DFT results

Cu2CdGeSeS3 (Cm, monoclinic), temperature: 300, carriers: electrons, doping: 19
functional: DFT-r2SCAN
n-type power factor anisotropy at 300 K (AMSET, best-axis peak over worst-axis value at the same doping): 1.2
peak dimensionless figure of merit for electron carriers at 300 K with an assumed phonon thermal conductivity κph: 0.19
deformation potential constant E1 for electrons: 5.9 eV
ε_inf specified in the AMSET settings: 8.9
AMSET input static dielectric constant ε0: 11.6
effective polar-optical-phonon (POP) energy: 27 meV